AgAs2BaMg (space group I-4m2) by r²SCAN -> As quadrupolar coupling constant CQ (absolute value) 92.6 MHz, highest As NQR frequency 51.5 MHz
ordered CdTe0.75Se0.25 (space group Pmm2) by r²SCAN+rVV10 -> density of states effective mass for electrons 0.094 mₑ, effective density of states in the conduction band at 300 K 7.2e+17 cm⁻³, energy offset of the second conduction band from the first 1.75 eV, effective mass of holes 0.51 mₑ, hole DOS mass mdh 1.0 mₑ, effective DOS Nv (T = 300 K) 2.5e+19 cm⁻³